Simulation summary

Calculations on orthorhombic CuInS4Sb (Imma) with HSE06 yield a computed band gap of 0.00 eV.

Calculations on the (11-20) surface of TaCo2NiSi5 (P3m1) (7.6 Å film) with PBEsol yield a specific surface energy of 2.12 J m⁻².

With PBEsol, we obtain for a neutral Ni vacancy (site 5 of 5) in LaScNi10 (Pmmm) (24-atom cell, from the pure elements) a formation energy of 1.77 eV.

With EAM (force field), we obtain for CoPt (I41/amd) (remark: without LO-TO splitting) a highest-frequency Γ mode without LO–TO splitting of 235 cm⁻¹.